Crystal	Space group	Case	Functional	Density of states within about 0.4 eV of the Fermi energy [states/eV per atom]
trigonal Nb4Al2CN	P-3m1	point defect Sb(Nb) (next to 3 C), doped with 25% antimony	MS2	0.486